Simulation summary

## Sr2P2O7 [No. 12]
optB88-vdW results
hole eff. mass (directional harmonic avg.): 2.610 m0

## CuSeO3 [No. 11]
MACE-MPA-0 (machine-learned potential) results
remark: without LO-TO splitting
ω_max(Γ): 755 cm⁻¹

## Bi2MgF12 [No. 2]
HSE06+D3(BJ) results
formation energy: -2.22 eV atom⁻¹

## SbGa3N3As [No. 156]
PBEsol results
lowest zone-centre optic mode frequency (negative when imaginary): 17.30 cm⁻¹

## SnPbSe2 [No. 123], (001) biaxial strain, ε = +1.6%
PET-OMAD-S (machine-learned potential) results
lowest zone-centre optic mode frequency (negative when imaginary): -55.75 cm⁻¹

## ZnMgSSe [No. 115], (001) biaxial strain, ε = +3%
r²SCAN results
volume: 23.2 Å³ per atom

## W4TaHfC4 [No. 10]
SG4 results
volume: 11.9 Å³ per atom

## Pt2S3Te [No. 156], (0001) biaxial strain, ε = +1.5%
optB88-vdW results
density of electronic states g(E) within roughly 0.2 eV on either side of the Fermi level: 0.262 states/eV per atom
strain energy E_s: 4.168 meV/atom
mean biaxial stress (tension positive): 2.319 GPa

## stibnite Sb2S3 [No. 62], (001) biaxial strain, ε = +3%
r2SCAN+D3(BJ) results
remark: without LO-TO splitting
ω_max(Γ): 341 cm⁻¹

## In2PtLi [No. 225]
r2SCAN+SOC results
volume: 17.4 Å³ per atom

## Rb2CsI3 [No. 164]
PBEsol results
elastic stiffness c13: 8.98 GPa
elastic stiffness c33: 14.15 GPa
elastic stiffness c44: 8.75 GPa
Poisson's ratio (Hill): 0.298
aggregate compressional wave velocity V_P: 2.155 km s⁻¹
polycrystalline shear wave velocity: 1.155 km s⁻¹

## Pd2PtZn [No. 123]
optB88-vdW results
remark: doubtful
average electron speed at the Fermi level: 3.432 10⁵ m/s

## SnSr2Si2 [No. 10]
PET-OMat-S (machine-learned potential) results
volume: 27.2 Å³ per atom

## NiFe3Ti8 [No. 89]
PET-OMat-S (machine-learned potential) results
formation energy: -0.20 eV atom⁻¹

## Zr2HfSr2O8 [No. 12]
PBEsol results
bulk modulus B_0: 115 GPa

## MnCoPtAu [Pmmm]
AM05 results
remark: not the ground state; doubtful: the run may have ended in a false, metastable or unconverged electronic or spin state
spin polarization ratio near the Fermi energy: -63.86 %

## LuSbO4 [No. 13]
PET-OMAD-S (machine-learned potential) results
Hill-averaged shear modulus G_H: 61.64 GPa
Young's modulus (Voigt–Reuss–Hill average): 155.3 GPa
Poisson's ratio (Hill): 0.260
aggregate compressional wave velocity V_P: 4.911 km s⁻¹
polycrystalline shear wave velocity: 2.797 km s⁻¹
Debye temperature from elastic constants: 397.0 K

## ZnCd4MgSe6 [No. 156]
r²SCAN results
lowest zone-centre optic mode frequency (negative when imaginary): 23.06 cm⁻¹
directionally averaged lattice thermal conductivity κ_L at 300 K: 4.643 W m-1 K-1
lattice thermal conductivity perpendicular to the c axis at 300 K: 5.037 W m-1 K-1
orientation-averaged phonon thermal conductivity at 300 K for isotopically pure material: 4.750 W m-1 K-1

## ZnRhTi2 [No. 225]
PET-OMAD-S (machine-learned potential) results
remark: without LO-TO splitting
ω_max(Γ): 228 cm⁻¹

## RhZnInO4 [No. 74]
AM05 results
hole eff. mass (directional harmonic avg.): 1.981 m0

## Zr2TaS6 [No. 164]
r2SCAN+D3(BJ) results
ρ_calc: 4.764 g/cm^3
mean nearest-neighbour (NN) spacing: 2.530 Å
lattice parameter along the a axis: 3.568 Å
c-axis lattice parameter: 17.57 Å
mean S-site bond distance (CN = 3): 2.530 Å

## ZrTiMo [P3m1]
PET-OMAD-S (machine-learned potential) results
Hill-averaged shear modulus G_H: 29.67 GPa
Young's modulus (Voigt–Reuss–Hill average): 82.63 GPa
elastic stiffness c11: 169.0 GPa
elastic stiffness c12: 138.0 GPa
elastic stiffness c13: 99.55 GPa
elastic stiffness c33: 152.5 GPa

## VWTiC3 [No. 156], +1% (10-10) biaxial strain, out-of-plane dimension fixed
PBEsol results
lowest zone-centre optic mode frequency (negative when imaginary): 108.2 cm⁻¹

## Ba2ScO3 [Immm], +0.75% uniaxial strain along [001]
r2SCAN+SOC results
computed energy band gap: 0.00 eV

## SnGaAl5 [No. 123]
r²SCAN results
ρ_calc: 4.054 g/cm^3
mean nearest-neighbour (NN) spacing: 2.735 Å
lattice parameter along the a axis: 4.076 Å
c-axis lattice parameter: 7.972 Å
average distance from the Al site to its first coordination shell: 2.996 Å

## Sn5S2Te3 [No. 8]
r²SCAN results
formation energy: -0.31 eV atom⁻¹

## Mg2C3 [C2/m], +3.6% uniaxial strain along [001]
DD-RSH-CAM results
computed energy band gap: 2.28 eV

## Al2GaPAs2 [No. 119], (001) biaxial strain, ε = +1.2%
HSE06 results
computed energy band gap: 2.04 eV

## Zn2In2Ca [No. 69]
r2SCAN+rVV10 results
density of electronic states g(E) within roughly 0.4 eV on either side of the Fermi level: 0.361 states/eV per atom

## HgZn3Ba4As4 [No. 1]
r²SCAN results
computed energy band gap: 0.62 eV

## CrHfSi2C4 [No. 156]
PBEsol results
formation energy: 0.08 eV atom⁻¹

## Au4Ag4Se3S [No. 8]
PBEsol results
maximum zone-centre vibrational frequency of the computational cell: 306.7 cm⁻¹